Simulation summary

ScZnVO4 (Imma) was studied in HSE06, where its largest spin moment on one atom equals 1.837 μB.

Within AM05+U+SOC, orthorhombic GdAlO3 (remark: doubtful) is found to have a largest spin moment on one atom of 6.824 μB and a largest orbital moment on one atom, in size of 0.009 μB. In experiments on it, the ordered moment is 6.1 μB (for Gd, below 0.83 of the Néel temperature, neutron diffraction).